When Bi2Se3 (R-3m) at ambient pressure is measured, the electron mass is 0.155 m_e. We ran r2SCAN+rVV10 on Bi2Se3 (Pnma) (at 6 GPa) and found that its mean electron effective mass is 0.25 electron masses.